Calculated properties

PBEsol run on α-cristobalite SiO2(101) with 4.9 single silanols per nm², band of the rock of CH3 bonded to Si (mixed with the antisymmetric Si-C stretch of CH3 bonded to Si; the 3rd highest in wavenumber of 3 such; 2 modes per cell) at the reacting site before the step O-SiMe3* + AlMe3 → O-AlMe2* + SiMe4 (earlier: SiMe3(NMe2) binds at O-H and loses NMe2 as HNMe2), 1.6 nm² cell (remark: not checked against measurements; less sure, as it couples to atoms that were held; rough, from few k-points) finished: infrared intensity (per cell, summed over both in-plane directions) = 33 km/mol